HfZr2SnO8 in P-42m by SevenNet-0 (machine-learned potential) (remark: doubtful: the cell and its end members may not have kept one structure) -> ΔE$_{mix}$ vs. P$\bar{4}$2m HfZr$_3$O$_8$ and P$\bar{4}$2m HfSn$_3$O$_8$ -6.266 meV/atom
HfO$_8$Sn$_2$Zr in P222, #16 by LDA (remark: doubtful: it includes the strain energy of another functional's geometry) -> ΔE$_{mix}$ vs. P$\bar{4}$2m HfZr$_3$O$_8$ and P$\bar{4}$2m HfSn$_3$O$_8$ -11.61 meV/atom